Task: estimate the r²SCAN+rVV10 shifted to the HSE06 gap result for C9H9FN2O (P-1).
Answer: refractive index at 589 nm (at 49° from c) 1.51, refractive index at 589 nm (at 13° from a) 1.83 and refractive index at 589 nm (at 40° from b) 2.25

Q: What does r²SCAN+U shifted to the HSE06 gap give for CaMnO3 (Cmcm, no. 63)?
A: The refractive index at 589 nm (along a) is 3.08, the refractive index at 589 nm (along b) is 2.89 and the refractive index at 589 nm (along c) is 2.88.

Task: estimate the r²SCAN+U shifted to the HSE06 gap result for MnVO4 (Imma, no. 74).
Answer: refractive index at 589 nm (along a) 2.82, refractive index at 589 nm (along b) 2.61 and refractive index at 589 nm (along c) 2.30

Q: What does r²SCAN+U shifted to the HSE06 gap give for Mn2F7 (C2/m)?
A: The refractive index at 589 nm (at 25° from c) is 1.78, the refractive index at 589 nm (along b) is 1.80 and the refractive index at 589 nm (at 65° from a) is 1.94.

Task: estimate the r²SCAN+rVV10 shifted to the HSE06 gap result for CsCuPuS3 (Cmcm).
Answer: refractive index at 589 nm (along a) 3.34, refractive index at 589 nm (along b) 2.37 and refractive index at 589 nm (along c) 4.02

Task: estimate the r²SCAN+U shifted to the HSE06 gap result for NaFeTi3O8 (Cm).
Answer: refractive index at 589 nm (at 14° from a) 2.25, refractive index at 589 nm (along b) 2.28 and refractive index at 589 nm (at 32° from c) 2.32

Task: estimate the r²SCAN+rVV10 shifted to the HSE06 gap result for C28H34CdN6O10 (P-1, no. 2).
Answer: refractive index at 589 nm (at 32° from c) 1.58, refractive index at 589 nm (at 9° from a) 1.80 and refractive index at 589 nm (at 50° from b) 1.91

Task: estimate the r²SCAN+U shifted to the HSE06 gap result for Mg3Mn4O7 (Immm).
Answer: refractive index at 589 nm (along a) 1.97, refractive index at 589 nm (along b) 1.98 and refractive index at 589 nm (along c) 1.98